{"formula": "tetragonal Ba2Ca2Sb2S", "sg": "I4/mmm, No. 139", "xc": "G₀W₀@r2SCAN, with spin-orbit coupling where it matters, averaged at 300 K, over all directions", "mean hole mass by G0W0 [mₑ]": 0.362}
{"formula": "hexagonal CaGa2P2", "sg": "P63/mmc, No. 194", "xc": "G₀W₀@r2SCAN, with spin-orbit coupling where it matters, averaged at 300 K, over all directions", "mean hole mass by G0W0 [mₑ]": 0.213}
{"formula": "orthorhombic Sr2Sn", "sg": "Pnma, No. 62", "xc": "G₀W₀@r2SCAN, with spin-orbit coupling where it matters, averaged at 300 K, over all directions", "mean hole mass by G0W0 [mₑ]": 0.44}
{"formula": "Zn(N3)2", "sg": "C2", "xc": "G₀W₀@r2SCAN, with spin-orbit coupling where it matters, averaged at 300 K, over all directions", "mean hole mass by G0W0 [mₑ]": 2.33}
{"formula": "alpha-aluminium arsenate", "xc": "G₀W₀@r2SCAN, with spin-orbit coupling where it matters, averaged at 300 K, over all directions", "mean hole mass by G0W0 [mₑ]": 8.57}
{"formula": "Zr3GeO8", "sg": "I-42m", "xc": "G₀W₀@r2SCAN, with spin-orbit coupling where it matters, averaged at 300 K, over all directions", "mean hole mass by G0W0 [mₑ]": 2.67}
{"formula": "trigonal BaMgO2", "sg": "P3121, No. 152", "xc": "G₀W₀@r2SCAN, with spin-orbit coupling where it matters, averaged at 300 K, over all directions", "mean hole mass by G0W0 [mₑ]": 7.50}
{"formula": "tetragonal NaInTe2", "sg": "I4/mcm, No. 140", "xc": "G₀W₀@r2SCAN, with spin-orbit coupling where it matters, averaged at 300 K, over all directions", "mean hole mass by G0W0 [mₑ]": 0.579}
{"formula": "monoclinic Ba2MgO3", "sg": "C2/c, No. 15", "xc": "G₀W₀@r2SCAN, with spin-orbit coupling where it matters, averaged at 300 K, over all directions", "mean hole mass by G0W0 [mₑ]": 3.37}
{"formula": "monoclinic ScAl7N8", "sg": "Cm, No. 8", "xc": "G₀W₀@r2SCAN, with spin-orbit coupling where it matters, averaged at 300 K, over all directions", "mean hole mass by G0W0 [mₑ]": 3.22}
{"formula": "scheelite-type hafnium germanate", "xc": "G₀W₀@r2SCAN, with spin-orbit coupling where it matters, averaged at 300 K, over all directions", "mean hole mass by G0W0 [mₑ]": 3.42}
{"formula": "Sr2AuTaO6", "sg": "P21/m", "case": "start: r²SCAN, carriers: holes", "xc": "G₀W₀@r2SCAN, with spin-orbit coupling where it matters, averaged at 300 K, over all directions", "mean hole mass by G0W0 [mₑ]": 5.51}
{"formula": "rhombohedral Li8TaNb7O24", "sg": "R3, No. 146", "xc": "G₀W₀@r2SCAN, with spin-orbit coupling where it matters, averaged at 300 K, over all directions", "mean hole mass by G0W0 [mₑ]": 3.49}
{"formula": "orthorhombic lithium hafnate", "sg": "Cmmm, No. 65", "xc": "G₀W₀@r2SCAN, with spin-orbit coupling where it matters, averaged at 300 K, over all directions", "mean hole mass by G0W0 [mₑ]": 1.56}
{"formula": "rhombohedral ScIn(BO3)2", "sg": "R-3, No. 148", "xc": "G₀W₀@r2SCAN, with spin-orbit coupling where it matters, averaged at 300 K, over all directions", "mean hole mass by G0W0 [mₑ]": 1.66}
{"formula": "rhombohedral Pb2SeS", "sg": "R-3m, No. 166", "xc": "G₀W₀@r2SCAN, with spin-orbit coupling where it matters, averaged at 300 K, over all directions", "mean hole mass by G0W0 [mₑ]": 0.099}
{"formula": "monoclinic CdSiAsP", "sg": "Cc, No. 9", "case": "start: r²SCAN, carriers: holes", "xc": "G₀W₀@r2SCAN, with spin-orbit coupling where it matters, averaged at 300 K, over all directions", "mean hole mass by G0W0 [mₑ]": 0.333}
{"formula": "cubic In7AlAs8", "sg": "F-43m, No. 216", "xc": "G₀W₀@r2SCAN, with spin-orbit coupling where it matters, averaged at 300 K, over all directions", "mean hole mass by G0W0 [mₑ]": 0.484}
{"formula": "tetragonal strontium hafnate", "xc": "G₀W₀@r2SCAN, with spin-orbit coupling where it matters, averaged at 300 K, over all directions", "mean hole mass by G0W0 [mₑ]": 1.97}
{"formula": "antiperovskite Ca3BiN", "xc": "G₀W₀@r2SCAN, with spin-orbit coupling where it matters, averaged at 300 K, over all directions", "mean hole mass by G0W0 [mₑ]": 0.19}
{"formula": "cation-ordered orthorhombic zinc titanium nitride", "xc": "G₀W₀@r2SCAN, with spin-orbit coupling where it matters, averaged at 300 K, over all directions", "mean hole mass by G0W0 [mₑ]": 1.69}
{"formula": "tetragonal Ag2GaBS4", "sg": "I-4, No. 82", "xc": "G₀W₀@r2SCAN, with spin-orbit coupling where it matters, averaged at 300 K, over all directions", "mean hole mass by G0W0 [mₑ]": 1.022}
{"formula": "cubic In3AlP4", "sg": "P-43m, No. 215", "xc": "G₀W₀@r2SCAN, with spin-orbit coupling where it matters, averaged at 300 K, over all directions", "mean hole mass by G0W0 [mₑ]": 0.681}
{"formula": "Ca4BiBr5", "sg": "C2/m", "xc": "G₀W₀@r2SCAN, with spin-orbit coupling where it matters, averaged at 300 K, over all directions", "mean hole mass by G0W0 [mₑ]": 0.626}